Simulation summary

Formula  System  Theory  Remark  Result
TMS-functionalized amorphous SiO2 with 2.1 O-TMS groups/nm² and 2.1 OH groups/nm²  etch step (*O)3Si(OSi(CH3)3) + HF(g) + NH3(g) → (*O)2SiF(OSi(CH3)3) + *OH + NH3(g) (HF breaking the Si-O back bond, with NH3 as the proton's relay), Si site, reactant r(Si-O) = 1.59, 1.61, 1.65, 1.65 Å, rupture of the 1.61 Å bond, A_cell = 1.45 nm²  HSE06-D3(BJ)//r²SCAN+rVV10 with a ωB97M-V cluster correction  not checked against measurements; a better way to the gas may need less; one patch of a glass that a learned potential made; one site of one small amorphous model  desorption energy E_des of the volatile product 0.60 eV
hydroxylated monoclinic HfO2(-111) with 2.3 terminal and 2.3 bridging OH/nm²  reaction O-H* + VO(OiPr)3 → O-VO(OiPr)2* + iPrOH (first ligand exchange), A = 1.31 nm² per surface cell  RPBE//r²SCAN+rVV10  not checked against measurements; includes a rearrangement after desorption  desorption energy of the gas-phase product -1.40 eV
fluorinated monoclinic ZrO2(-111), with 18.0 F per nm²  etch step *ZrF4 + *O + HF(g) + HF(g) → *ZrF4-F + *O-H + HF(g) (HF splitting its H-F bond over ZrF4 and O, with a second HF as the proton's relay), at a site with one Zr that starts bonded to O at 1.97, O at 1.99, O at 2.24, F at 2.02, F at 2.07, F at 2.16 and F at 2.36 Å, 1.33 nm² cell  RPBE//r²SCAN+rVV10  not checked against measurements; a better way to the gas may need less; the surface is metastable, as it has a lower form  desorption energy E_des of the volatile product 0.12 eV
GaN(10-10), with one NH2 on each top Ga and one H on each top N  etch step *Ga + *NH2 + HF(g) → *Ga-F + NH3(g) (HF turning NH2 into NH3; once the site has reacted with 1 HF), 0.99 nm² cell  HSE06-D3(BJ)//r²SCAN+rVV10  not checked against measurements; a better way to the gas may need less  desorption energy E_des of the volatile product 0.28 eV